Computed values

| Crystal | Symmetry | Case | Theory | Remark | Result |
|---|---|---|---|---|---|
| Al4GeO8 | P-4m2 | temperature: 300 | Boltzmann equation in r2SCAN | - | mean lattice thermal conductivity at 300 K by the Boltzmann equation in r2SCAN 32.78 W/(m K); lattice thermal conductivity in r2SCAN at 300 K in the worst direction 31.3 W/(m K); ratio of the best direction's lattice thermal conductivity to the worst's at 300 K by the Boltzmann equation in r2SCAN 1.07; mean width of the phonons, as a share of their frequency, at 300 K by the Boltzmann equation in r2SCAN 0.63 %; share of the lattice thermal conductivity that is tunnelling between modes at 300 K by the Boltzmann equation in r2SCAN 1.04 % |
| Co₄Ge₃Sb₆Te₃ | No. 148 | (10-11)-oriented surface, nonmagnetic calculation | r2SCAN meta-GGA | may be polar | surface energy 0.82 J/m² |
| LiSbO₃ | No. 52 | - | r2SCAN meta-GGA | - | Fröhlich coupling α of the electrons 1.91; binding of the electrons' large polaron 134.9 meV; mass of the electrons' large polaron 0.626 mₑ; Fröhlich coupling α of the holes 4.99; binding of the holes' large polaron 369.3 meV; mean energy of the longitudinal polar phonons 69 meV |
| PdPt2Te3 | P63/mmc | (10-12) surface | r2SCAN+rVV10 | - | surface energy 0.56 J/m² |
| Gd3Ti4SbO14 | P21 | - | r2SCAN+U | - | energy of formation -3.31 eV per atom |
| GaAsO₄ | No. 109 | temperature: 300, mass of: As, mass: 121.8 | Boltzmann equation in the hybrid HSE06, with As's mass set to 121.8 | - | mean lattice thermal conductivity at 300 K by the Boltzmann equation in HSE06, with one element's mass changed 12.66 W/(m K); lattice thermal conductivity in its best direction at 300 K by the Boltzmann equation in HSE06, with one element's mass changed 17.09 W/(m K); lattice thermal conductivity in its worst direction at 300 K by the Boltzmann equation in HSE06, with one element's mass changed 10.44 W/(m K); ratio of the best direction's lattice thermal conductivity to the worst's at 300 K by the Boltzmann equation in HSE06, with one element's mass changed 1.64; mean lattice thermal conductivity with one isotope of each element at 300 K by the Boltzmann equation in HSE06, with one element's mass changed 12.73 W/(m K); mean width of the phonons, as a share of their frequency, at 300 K by the Boltzmann equation in HSE06, with one element's mass changed 1.53 % |
| Nb₂MnMg₂O₈ | No. 15 | (001)-oriented surface | r2SCAN+U | - | surface energy 1.14 J/m² |
| MgZnF4 | Cmmm | - | r2SCAN meta-GGA | - | bulk modulus 111 GPa |